DFT results

compound	space group	method	heat of formation [eV/atom]
double perovskite Ba₂InSbO₆	-	r2SCAN	-2.4
Cl3 Cs1 Pb1	R3̄c	r²SCAN+rVV10	-1.8
ZnWO₄·H₂O	P1̄	PBEsol	-1.6
Se2 Ta5	I4/mmm	vdW-DF3-opt2	-0.4
Ba1 Be4 N4 Sr1	I422	r2SCAN	-1.2
Bi1 Cl1 F2	R3m	r²SCAN+rVV10	-2.2
CuAl2-type Ta₂Ni	-	r2SCAN	-0.3
Cl4 Cs2 O2 U1	C2/m	r2SCAN	-2.6
H1 N1 Ti2	R3̄m	r2SCAN	-1.2
La1 Pd1 Sb2	P4/nmm	r²SCAN+rVV10	-1.0
Cd1 Hg1 O2	C2/m	r²SCAN+D4	-0.9
Bi1 Na1 P2 Se6	Pc	r2SCAN	-0.4
Be2 F8 Zr1	I4̄	r2SCAN	-3.7
Sn4As3	R-3m	r²SCAN+rVV10	-0.1
CsCo2TaS6	P-31m	r2SCAN	-0.9
O6 Sb1 Sn1 Y1	P321	r2SCAN	-2.3